Computed values

Cs2HgPt2Se4 [Fmmm, orthorhombic]; HSEsol; net moment: 0.0 μB/atom
FrFeF3 [C2/m, monoclinic]; r²SCAN+U; net moment: 0.0 μB/atom
Pb2YAgSe4 [Cmmm, orthorhombic]; r2SCAN; net moment: 0.0 μB/atom
Rb2CuScF6 [Fm-3m, cubic]; r2SCAN; net moment: 0.0 μB/atom
Ni2H [P-3m1]; r2SCAN; net moment: 0.0 μB/atom
Sr2Os3B5 [C2, monoclinic]; PBE; net moment: 0.0 μB/atom
Ag3Ni2F7 [C2/m]; r²SCAN+U (remark: the magnetic order is undecided); net moment: 0.3 μB/atom
CaMn7O12 [Im-3, cubic]; r²SCAN+U; net moment: 1.4 μB/atom
AlB2-type NbB2 [P6/mmm]; PBE; net moment: 0.0 μB/atom
Fe6ZnGe6 [P6/mmm, hexagonal]; r2SCAN; net moment: 0.0 μB/atom
CsCr2NS2 [P4/mmm, tetragonal]; PBE; net moment: 0.0 μB/atom
MgV3O4 [R-3m, rhombohedral]; r²SCAN+U; net moment: 0.0 μB/atom